the (100) orthorhombic La₂Ba₂Se₅ surface in #64 was studied in r2SCAN, where its ionisation energy equals 2.87 eV.
hexagonal MoScN₂ in #194 was studied in r2SCAN, where its density equals 6.71 g/cm^3, its formation energy with respect to competing phases equals 131 meV per atom, its cohesive energy Ec equals 6.04 eV atom⁻¹ and its density of states at the Fermi level equals 0.76 per eV per atom.
Within r²SCAN+rVV10, the point defect V_Ag⁰ in orthorhombic Cd₂Ag₃F₇ in #36 (remark: unsure) is found to have a net moment change per monovacancy (ΔM_vac) of 0.00 Bohr magnetons.
tetragonal PbHg₇Mg₈Si₁₆As₃₂ in #82 was studied in HSEsol, where its volume per atom equals 23.3 Å3/atom.